First-principles data

A (110)-oriented surface of Ti-Rh compound TiRh8 (I4/mmm) (17.1 Å slab) was studied in HSE06 (remark: doubtful: it includes the strain energy of another functional's geometry), where its surface energy per unit area equals 2.4 J m-2. Within r2SCAN, the Al2B2P3As(11-20) surface (P3m1) (3.5 Å slab) is found to have a surface energy per unit area of 0.4 J m-2.